We ran B3LYP-D4/C-PCM with 12 explicit outer waters on aqueous [Zn(C3H3NS)(H2O)5]²⁺ (octahedral, singlet, ligand bound by 1 ring N; ligand, in any protonation state: thiazole) and found that its mean zinc–ring nitrogen bond length is 2.116 Å, its average Zn–OH₂ bond length is 2.161 Å, its count of donated hydrogen bonds to outer-sphere water is 10 and its H-bond count with outer waters (solute as acceptor) is 4. We ran B3LYP-D4/C-PCM with 12 explicit outer waters on [Zn(C₂H₂N₃)(H₂O)₅]+ (solvent: water) (octahedral, singlet, ligand bound by 1 ring N; ligand, in any protonation state: 1,2,3-triazole) and found that its mean zinc–ring nitrogen bond length is 2.100 Å, its average Zn–OH₂ bond length is 2.169 Å, its count of donated hydrogen bonds to outer-sphere water is 8 and its H-bond count with outer waters (solute as acceptor) is 7.